{"compound": "NaInSe2", "space_group": "R-3m", "system": "+2.4% uniaxial strain along [1-100]", "method": "revPBE+D3(BJ)", "lowest ω_opt(Γ) (< 0 if imaginary) [cm-1]": 100.4}
{"compound": "Hf₂PtNiGe₂", "space_group": "P-4m2, tetragonal", "method": "DFT-r2SCAN", "lowest ω_opt(Γ) (< 0 if imaginary) [cm-1]": 108.8}
{"compound": "PdNiGeSi", "space_group": "Pm, monoclinic", "method": "PET-OMat-S (machine-learned potential)", "lowest ω_opt(Γ) (< 0 if imaginary) [cm-1]": 65.50}
{"compound": "Mg₇ZnSe₆Te₂", "space_group": "Amm2, orthorhombic", "method": "PET-OMat-S (machine-learned potential)", "lowest ω_opt(Γ) (< 0 if imaginary) [cm-1]": 40.15}
{"compound": "Ge₂Si", "space_group": "Imm2, orthorhombic", "system": "at 2 gigapascals", "method": "Tersoff (force field)", "lowest ω_opt(Γ) (< 0 if imaginary) [cm-1]": 141.6}
{"compound": "CdZnS2", "space_group": "R3m", "method": "PET-OMAD-S (machine-learned potential)", "lowest ω_opt(Γ) (< 0 if imaginary) [cm-1]": 53.36}
{"compound": "HgZnPt₂F₁₂", "space_group": "P-1, triclinic", "method": "DFT-PBEsol", "lowest ω_opt(Γ) (< 0 if imaginary) [cm-1]": 59.86}
{"compound": "GaAlP2", "space_group": "P3m1", "system": "at 4 GPa", "method": "PET-OMAD-S (machine-learned potential)", "lowest ω_opt(Γ) (< 0 if imaginary) [cm-1]": 61.29}
{"compound": "NaZrAl₄", "space_group": "Pm, monoclinic", "method": "PET-MAD-S 1.6 (machine-learned potential)", "lowest ω_opt(Γ) (< 0 if imaginary) [cm-1]": 69.51}
{"compound": "AlB2-type scandium diboride", "system": "+2% uniaxial strain parallel to [11-20]", "method": "DFT-PBE", "lowest ω_opt(Γ) (< 0 if imaginary) [cm-1]": 406.0}
{"compound": "Sr₂TiOsS₆", "space_group": "I4/m, tetragonal", "method": "MACE-MPA-0 (machine-learned potential)", "lowest ω_opt(Γ) (< 0 if imaginary) [cm-1]": -155.8}
{"compound": "gamma-gallium monoselenide", "system": "(0001) plane strained biaxially by -3%", "method": "PBE+D3(BJ)", "lowest ω_opt(Γ) (< 0 if imaginary) [cm-1]": 56.86, "mean high-frequency relative permittivity": 7.882, "polarization-averaged long-wavelength refractive index": 2.807, "experimental value": "unstrained GaSe (phase not stated): electronic permittivity = 7.443 (high frequency), refractive index = 2.94 (at 589 nm)"}
{"compound": "Mg₃SeTe₂", "space_group": "Imm2, orthorhombic", "method": "DFT-PBEsol", "lowest ω_opt(Γ) (< 0 if imaginary) [cm-1]": 48.98, "mean high-frequency relative permittivity": 5.381, "polarization-averaged long-wavelength refractive index": 2.320}
{"compound": "RuNiAl₂", "space_group": "P4/mmm, tetragonal", "method": "DFT-PBE", "lowest ω_opt(Γ) (< 0 if imaginary) [cm-1]": 158.2}
{"compound": "TiTaSi₂", "space_group": "P-6m2, hexagonal", "system": "+2.4% uniaxial strain parallel to [001]", "method": "DFT-r2SCAN", "lowest ω_opt(Γ) (< 0 if imaginary) [cm-1]": 138.3}
{"compound": "VOs2Al", "space_group": "Fm-3m", "method": "DFT-PBEsol", "lowest ω_opt(Γ) (< 0 if imaginary) [cm-1]": 195.2}
{"compound": "AuInO₂", "space_group": "R-3m, rhombohedral", "system": "lattice fixed to that of AgInO₂", "method": "MACE-MPA-0 (machine-learned potential)", "lowest ω_opt(Γ) (< 0 if imaginary) [cm-1]": 83.98}
{"compound": "GeSi₅", "space_group": "P3m1, trigonal", "system": "at 1 gigapascals", "method": "Tersoff (force field)", "lowest ω_opt(Γ) (< 0 if imaginary) [cm-1]": 63.85}
{"compound": "WMoSe₂Te₂", "space_group": "P-6m2, hexagonal", "system": "(0001) plane strained biaxially by -1.5%", "method": "PBE+D3(BJ)", "lowest ω_opt(Γ) (< 0 if imaginary) [cm-1]": 31.32}
{"compound": "TiNb₃Cu₆Al₂", "space_group": "P-3m1, trigonal", "method": "PET-OMat-S (machine-learned potential)", "lowest ω_opt(Γ) (< 0 if imaginary) [cm-1]": 61.17}
{"compound": "Sn2CdSeTe2", "space_group": "P21/m", "method": "PET-OMat-S (machine-learned potential)", "lowest ω_opt(Γ) (< 0 if imaginary) [cm-1]": 32.03}
{"compound": "indium(II) sulfide (InS)", "space_group": "C2/m, monoclinic", "system": "(001) plane strained biaxially by -1%", "method": "PBE+D3(BJ)", "lowest ω_opt(Γ) (< 0 if imaginary) [cm-1]": 56.42}
{"compound": "Fe₅Pt₃Ni₂", "space_group": "P4/mmm, tetragonal", "method": "EAM (force field)", "lowest ω_opt(Γ) (< 0 if imaginary) [cm-1]": 48.81}
{"compound": "ordered Ge₀.₇₅Si₀.₂₅", "space_group": "P-4m2, tetragonal", "method": "GFN1-xTB (tight binding)", "lowest ω_opt(Γ) (< 0 if imaginary) [cm-1]": 69.90}